AlB5P6 (Cm) was studied in GFN1-xTB (tight binding), where its lowest optical phonon at the zone centre (negative if imaginary) equals 154.2 cm⁻¹. Within PET-OMAD-S+D3(BJ) (machine-learned potential), LuTaO4 (P-4m2) (at 5 GPa) is found to have a lowest optical phonon at the zone centre (negative if imaginary) of 71.79 cm⁻¹.